Calculated properties

Hf-W-Ru compound Hf2WRu (P4/mmm)
functional: PBEsol
formation energy from the elements: -0.30 eV per atom